{"formula": "gaseous SiF4", "case": "name: silicon tetrafluoride", "xc": "r2SCAN-D4//ωB97X-D3(BJ)", "remark": "this method's mean absolute error is over its lab check's limit", "ionization energy without geometry relaxation [eV]": 14.80}
{"formula": "gaseous GaMe(O2CH)", "case": "name: (formato)(methyl)gallium", "xc": "CCSD(T)//ωB97X-D3(BJ)", "remark": "not checked against measurements", "ionization energy without geometry relaxation [eV]": 7.88, "adiabatic IP [eV]": 6.68, "vertical electron affinity (VEA) [eV]": 1.07, "adiabatic EA [eV]": 1.65, "anion vertical electron detachment energy (VEDE) [eV]": 2.28}
{"formula": "gaseous ClCO", "case": "name: chloroformyl radical", "xc": "r2SCAN-D4//ωB97X-D3(BJ)", "remark": "not checked against measurements", "ionization energy without geometry relaxation [eV]": 10.28, "vertical electron affinity (VEA) [eV]": 1.27, "EA_ad (anion is a loosely bound fragment complex) [eV]": 3.00, "E(neutral) − E(anion) at the optimised anion geometry (weakly bound fragments) [eV]": 3.74}
{"formula": "gaseous Mn(OH)", "case": "name: hydroxomanganese", "xc": "PBE0-D3(BJ)//ωB97X-D3(BJ)", "remark": "not checked against measurements", "ionization energy without geometry relaxation [eV]": 7.62, "adiabatic IP [eV]": 7.48, "vertical electron affinity (VEA) [eV]": 0.73, "adiabatic EA [eV]": 0.82, "anion vertical electron detachment energy (VEDE) [eV]": 0.88}
{"formula": "gaseous Ga(vinyl)", "case": "name: vinylgallium", "xc": "ωB97M-V//ωB97X-D3(BJ)", "remark": "not checked against measurements", "ionization energy without geometry relaxation [eV]": 8.08, "adiabatic IP [eV]": 7.89}
{"formula": "gaseous NiBr(NH2)", "case": "name: amidobromonickel", "xc": "B2GP-PLYP-D3(BJ)//ωB97X-D3(BJ)", "remark": "not checked against measurements; lacks the spin-orbit correction", "ionization energy without geometry relaxation [eV]": 9.68}
{"formula": "gaseous TiCl2(NEtMe)", "case": "name: dichloro(ethylmethylamido)titanium", "xc": "r2SCAN-D4//ωB97X-D3(BJ)", "remark": "not checked against measurements", "ionization energy without geometry relaxation [eV]": 7.40, "adiabatic ionisation energy to the rearranged cation [eV]": 7.08, "vertical electron affinity (VEA) [eV]": 0.64, "adiabatic EA [eV]": 1.08, "anion vertical electron detachment energy (VEDE) [eV]": 1.57}
{"formula": "gaseous TiCl(NH2)3", "case": "name: triamidochlorotitanium", "xc": "PBE0-D3(BJ)//ωB97X-D3(BJ)", "remark": "not checked against measurements", "ionization energy without geometry relaxation [eV]": 9.34, "adiabatic IP [eV]": 8.50, "vertical electron affinity (VEA) [eV]": -0.10, "adiabatic EA [eV]": 0.77, "anion vertical electron detachment energy (VEDE) [eV]": 1.38}
{"formula": "gaseous TeMe2", "case": "name: dimethyltellurium", "xc": "B2GP-PLYP-D3(BJ)//ωB97X-D3(BJ)", "remark": "not checked against measurements", "ionization energy without geometry relaxation [eV]": 7.77, "adiabatic IP [eV]": 7.74}
{"formula": "gaseous ZnEt(OSiH3)", "case": "name: ethyl(siloxo)zinc", "xc": "ωB97M-V//ωB97X-D3(BJ)", "remark": "not checked against measurements", "ionization energy without geometry relaxation [eV]": 10.19, "adiabatic IP [eV]": 9.48, "adiabatic EA [eV]": 0.12, "anion vertical electron detachment energy (VEDE) [eV]": 1.14}
{"formula": "gaseous Co(CO)(NO)(PF3)", "case": "name: carbonyl(nitrosyl)(trifluorophosphine)cobalt", "xc": "PBE0-D3(BJ)//ωB97X-D3(BJ)", "remark": "not checked against measurements", "ionization energy without geometry relaxation [eV]": 8.11, "adiabatic IP [eV]": 7.53, "vertical electron affinity (VEA) [eV]": 1.35, "adiabatic EA [eV]": 1.93, "anion vertical electron detachment energy (VEDE) [eV]": 2.40}
{"formula": "gaseous Zn(MeCp)", "case": "name: (methylcyclopentadienyl)zinc", "xc": "r2SCAN-D4//ωB97X-D3(BJ)", "remark": "not checked against measurements", "ionization energy without geometry relaxation [eV]": 7.95, "adiabatic IP [eV]": 7.59, "vertical electron affinity (VEA) [eV]": 1.18, "adiabatic electron affinity (rearranged anion) [eV]": 1.72, "VDE of the anion after isomerisation [eV]": 2.51}
{"formula": "gaseous nPrCOOH", "case": "name: butyric acid", "xc": "CCSD(T)//ωB97X-D3(BJ)", "ionization energy without geometry relaxation [eV]": 10.71}
{"formula": "gaseous WF6(PMe3)", "case": "name: hexafluoro(trimethylphosphine)tungsten", "xc": "B2GP-PLYP-D3(BJ)//ωB97X-D3(BJ)", "remark": "not checked against measurements", "ionization energy without geometry relaxation [eV]": 10.30, "IP_ad (cation is a complex of weakly interacting fragments) [eV]": 7.43, "vertical electron affinity (VEA) [eV]": 1.36, "EA_ad (anion is a loosely bound fragment complex) [eV]": 2.61, "E(neutral) − E(anion) at the optimised anion geometry (weakly bound fragments) [eV]": 3.73}
{"formula": "gaseous BMe2(OH)", "case": "name: hydroxydimethylborane", "xc": "B2GP-PLYP-D3(BJ)//ωB97X-D3(BJ)", "remark": "not checked against measurements", "ionization energy without geometry relaxation [eV]": 10.85, "adiabatic IP [eV]": 9.90}
{"formula": "gaseous PdCp(NH2)", "case": "name: amido(cyclopentadienyl)palladium", "xc": "r2SCAN-D4//ωB97X-D3(BJ)", "remark": "not checked against measurements", "ionization energy without geometry relaxation [eV]": 7.20, "adiabatic IP [eV]": 6.93, "vertical electron affinity (VEA) [eV]": 0.86, "adiabatic electron affinity (rearranged anion) [eV]": 1.53}
{"formula": "gaseous HfF2Cl2", "case": "name: dichlorodifluorohafnium", "xc": "B2GP-PLYP-D3(BJ)//ωB97X-D3(BJ)", "remark": "not checked against measurements", "ionization energy without geometry relaxation [eV]": 12.20, "adiabatic IP [eV]": 11.58, "adiabatic EA [eV]": 0.79, "anion vertical electron detachment energy (VEDE) [eV]": 2.30}
{"formula": "gaseous C2H5", "case": "name: ethyl radical", "xc": "B2GP-PLYP-D3(BJ)//ωB97X-D3(BJ)", "remark": "not checked against measurements", "ionization energy without geometry relaxation [eV]": 8.50}
{"formula": "gaseous Si(OtBu)", "case": "name: (tert-butoxo)silicon", "xc": "ωB97M-V//ωB97X-D3(BJ)", "remark": "not checked against measurements", "ionization energy without geometry relaxation [eV]": 6.15, "adiabatic IP [eV]": 5.68, "vertical electron affinity (VEA) [eV]": 0.14, "adiabatic EA [eV]": 0.31, "anion vertical electron detachment energy (VEDE) [eV]": 0.44}
{"formula": "gaseous Mo(CO)2(N2)", "case": "name: dicarbonyl(dinitrogen)molybdenum", "xc": "CCSD(T)//ωB97X-D3(BJ)", "ionization energy without geometry relaxation [eV]": 7.79}
{"formula": "gaseous RuOBr4", "case": "name: tetrabromooxoruthenium", "xc": "CCSD(T)//ωB97X-D3(BJ)", "remark": "not checked against measurements", "ionization energy without geometry relaxation [eV]": 9.56, "adiabatic ionisation energy to the rearranged cation [eV]": 9.50, "vertical electron affinity (VEA) [eV]": 3.55, "adiabatic EA [eV]": 4.25, "anion vertical electron detachment energy (VEDE) [eV]": 4.45}
{"formula": "gaseous GeF2I2", "case": "name: difluorodiiodogermane", "xc": "PBE0-D3(BJ)//ωB97X-D3(BJ)", "ionization energy without geometry relaxation [eV]": 9.97}
{"formula": "gaseous InMe2Ph", "case": "name: dimethyl(phenyl)indium", "xc": "r2SCAN-D4//ωB97X-D3(BJ)", "remark": "not checked against measurements", "ionization energy without geometry relaxation [eV]": 8.38, "adiabatic IP [eV]": 7.76, "adiabatic EA [eV]": 0.60, "anion vertical electron detachment energy (VEDE) [eV]": 1.28}
{"formula": "gaseous LaHEt2", "case": "name: diethylhydridolanthanum", "xc": "PBE0-D3(BJ)//ωB97X-D3(BJ)", "remark": "not checked against measurements", "ionization energy without geometry relaxation [eV]": 7.56, "adiabatic ionisation energy to the rearranged cation [eV]": 6.84, "vertical electron affinity (VEA) [eV]": 0.24, "adiabatic EA [eV]": 0.43, "anion vertical electron detachment energy (VEDE) [eV]": 0.65}